First-principles data

## gaseous Al2Me6⁺, doublet, cation of: trimethylaluminium dimer
ωB97X-D3(BJ) results
lowest Al Hirshfeld atomic charge: 0.50 e
most positive Hirshfeld charge on a single Al atom: 0.52 e
lowest Hirshfeld charge on a single methyl ligand: -0.13 e
highest signed partial charge on one Me ligand (Hirshfeld partitioning): 0.25 e
minimum stockholder (Hirshfeld) spin population at an individual Al atom: 0.00
maximum Hirshfeld spin population ρ_s(Al): 0.12